hydroxylated (101) face of α-cristobalite SiO2 with 4.9 OH nm⁻² present as single silanols, band of the Si-O stretch of OH bonded to Hf and Si (one mode per cell) at the reacting site before the step O-HfCl3* + H2 → O-HfHCl2* + HCl (earlier: HfCl4 binds at O-H and loses Cl as HCl), lateral cell size 1.6 nm² by rev-vdW-DF2 => mean length of the stretching bonds 1.688 Å
amorphous InGaZnO4 with a surface OH density of 6.9 nm⁻², band of the O-H stretch of OH bonded to Ga and In (one mode per cell) at the reacting site before the step O-H* + Si2Cl6 → O-Si(SiCl3)Cl2* + HCl (SiCl3 = trichlorosilyl), lateral cell size 1.2 nm² by r²SCAN+rVV10 (remark: one small patch, and a learned potential made the glass) => mean length of the stretching bonds 0.965 Å, Cartesian force constant between the bond's two atoms (along the bond) 48.9 eV/Å²
aminated monoclinic HfO2(001) with 3.8 bridging NH2 and 3.8 bridging OH per nm², band of the Hf-N stretch of NH bonded to three Hf (mixed with the antisymmetric Hf-O stretch of O bonded to three Hf; skeletal bend at Hf bonded to N and five O; the lower in wavenumber of 2 such; one mode per cell) at the reacting site after the step N-H* + HfCl4 → N-HfCl3* + HCl, lateral cell size 1.1 nm² by r²SCAN+rVV10 (remark: the product may have lower forms) => mean length of the stretching bonds 2.067 Å, Cartesian force constant between the bond's two atoms (along the bond) 11.6 eV/Å²